Calculated properties

According to rev-vdW-DF2, HCO* → CH* + O* on Ir(111) with 7.8 × 10¹⁴ O atoms/cm² present beforehand (1.03 nm² cell) has a breaking C-O bond distance at the TS of 2.09 angstrom, a magnitude of the imaginary frequency at the transition state in the rigid-slab approximation of 468 cm⁻¹, a net Bader charge of the adsorbate at the transition state of -0.71 e and a zero-point vibrational energy correction to the forward reaction barrier of -0.08 eV. According to ωB97M-V//ωB97X-D3(BJ), gaseous NiCp(OH) (name: (cyclopentadienyl)(hydroxo)nickel) has a multiplicity of the most stable spin state of 3. At the harmonic transition-state theory on optB88-vdW//rev-vdW-DF2 level, dissociation of adsorbed WOCl2 into WOCl* and Cl* on Si-terminated t-WSi2(112) (tetragonal) (remark: the same calculation in rev-vdW-DF2 missed its lab check on barriers) shows a log₁₀ of the forward rate constant kf (s⁻¹) at 200 °C of 12.0, a log₁₀ of the forward rate constant kf (s⁻¹) at 300 °C of 12.1, a log₁₀ of the forward rate constant kf (s⁻¹) at 400 °C of 12.2 and a log10 kb (s⁻¹ per site, unit coverages) at 300 °C of 2.7. At the r2SCAN+rVV10 level, SiMe3Cl adsorbed on hydroxylated monoclinic HfO2(001), with 7.6 bridging OH per nm² (coverage 0.95 per nm², intact) (remark: at best metastable, as a reacted form is lower in r2SCAN+rVV10) shows an adsorbate charge state from Bader charge analysis (net charge, electron gain negative) of 0.02 e and an adsorption-induced vacuum level shift of -0.73 eV.